Calculated properties

Na₂NiH₄ [I4/mmm, tetragonal] by r²SCAN -> conduction-band effective mass parallel to the ab plane 0.61 mₑ, m_e*[001] 0.55 mₑ